According to harmonic transition-state theory on optB88-vdW//rev-vdW-DF2, the reaction SiO* → O* + Si* on Mo(110) precovered with 10.7 O per nm² (1.12 nm² cell) (remark: the same calculation in rev-vdW-DF2 missed its lab check on clean surfaces' barriers; the layer has a lower arrangement that the search missed; the saddle has no imaginary mode on a rigid slab; the layer rearranges into a higher form than its reference, and a lower one may exist; any barrier to entering the layer is left out) has a common logarithm of the reaction probability per surface collision from the gas phase at 300 °C, layer blocking not included of 0.0.